Sr2CoH5 (space group I4mm) by r2SCAN → mass that the first step gives off as H2 0.42 %